1. film of F-43m GaP(110) on C2/m AlNbO4(20-1), fit 2: r2SCAN+rVV10 with HSE06 band edges band offset VBM(GaP) − VBM(AlNbO4) 1.57 eV, band offset CBM(GaP) − CBM(AlNbO4) -1.33 eV
2. Mn4Fe10AlB4 (P-42m): r2SCAN K0 181 GPa
3. P6_3/mmc C(0001) grown on P-3m1 MgBr2(0001): r2SCAN+rVV10 shortest film–substrate distance 3.50 Å, interface dipole potential -0.104 eV
4. Al2O3 with an Os3Ta metal gate: r2SCAN (remark: a learned potential made the glass) separated-electrode WF 4.33 eV, work of separation with slabs frozen at the interface geometry 2.58 J/m²
5. InxGa1−xAs (x = 0.5)–InxGa1−xAs (x = 0.3125) heterointerface on InP(001): HSE06 + spin-orbit coupling band offset VBM(In0.5Ga0.5As) − VBM(In0.3125Ga0.6875As) -0.0705 eV, calculated energy gap of In0.5Ga0.5As 0.652 eV, calculated energy gap of In0.3125Ga0.6875As 0.589 eV
6. HfSiS–1L PdSe2 interface: r2SCAN+rVV10 with HSE06 band edges (remark: this method failed a lab check: a barrier's change between two contacts, against spectra) φBn 0.996 eV, φBp 1.25 eV
7. F-43m ZnSe(110) grown on R-3m Ba3As2O8(01-12): r2SCAN+rVV10 work of separation 0.886 J/m², shortest film–substrate distance 2.02 Å, interface dipole potential 2.13 eV
8. Fm-3m NaCl(100) grown on I-42d CdGeAs2(100): r2SCAN+rVV10 work of separation 0.232 J/m², shortest film–substrate distance 2.88 Å, interface dipole potential -0.301 eV
9. HfSiO4 with an IrLa metal gate: r2SCAN with HSE06 band edges (remark: a learned potential made the glass; doubtful) φBp 5.15 eV
10. P63mc ZnO(11-20) on Fm-3m CaO(100), fit 2: r2SCAN+rVV10 work of separation 0.957 J/m², shortest film–substrate distance 2.00 Å, interface dipole potential 1.41 eV
11. AgNbO3/KNbO3 on Ba0.5Pb0.5TiO3(001): a dielectric-dependent hybrid + spin-orbit coupling (remark: this method failed a lab check: barrier for electrons) band offset CBM(KNbO3) − CBM(AgNbO3) -0.00815 eV
12. Fm-3m ScS(100) on Pm-3n W(100): r2SCAN+rVV10 work of separation 3.14 J/m², shortest film–substrate distance 2.49 Å, contact potential -2.24 eV
13. Fm-3m CaO(100) grown on P4mm BaTiO3(110): r2SCAN+rVV10 shortest film–substrate distance 2.28 Å
14. P4_2/nmc HfO2(100) grown on P4_2/mnm MgH2(110): r2SCAN+rVV10 work of separation 1.32 J/m², shortest film–substrate distance 1.91 Å, interface dipole potential -1.18 eV
15. Pm-3m TmAu(110) on Fd-3m ZnCr2O4(110): r2SCAN+rVV10 shortest film–substrate distance 2.05 Å, interface dipole potential -0.913 eV
16. Pm-3m HoHg(100) contact on Fm-3m LiF(100): r2SCAN+rVV10 with HSE06 band edges (remark: this method failed a lab check: a barrier's change between two metals on one substrate; 4f levels left out) φBn 3.57 eV, φBp 8.28 eV